Calculated properties

- orthorhombic Hf0.5Zr0.5O2 film between (001)-oriented tungsten electrodes, with 6.0 extra oxygen atoms per square nanometer, interstitial H (0.9 Å outside the electrode's outer plane that the polarization points away from; nearest its centre are H at 0.0 Å, W at 1.9 Å and W at 1.9 Å) in a stack: PBEsol on r2SCAN geometries (remark: atoms' shifts narrowly missed their lab check; one small model of the interface; the stack has a lower, rebuilt form) initial-state O 1s binding-energy shift caused by the defect (one atom 3.4 Å from the defect's centre) -0.03 eV, initial-state W 4f binding-energy shift caused by the defect (one atom 3.5 Å from the defect's centre) 0.03 eV, initial-state W 4f binding-energy shift caused by the defect (mean over 3 atoms 3.6 Å from the defect's centre) 0.01 eV, initial-state O 1s binding-energy shift caused by the defect (one atom 3.7 Å from the defect's centre) 0.01 eV
- amorphous In-Ga-O with In:Ga = 2:1, O atom (bonded to 3 In and 1 Ga; 3.09 Å from the defect) at an O vacancy holding one H (charge +1; as H on metal; the missing O was bonded to 4 In; nearest metals In at 2.0 Å, In at 2.2 Å, In at 2.3 Å, In at 2.6 Å and In at 3.6 Å): HSE06 on r2SCAN geometries (remark: such values missed their lab check; a learned potential made the glass) quadrupole coupling C_Q of ¹⁷O 1.64 MHz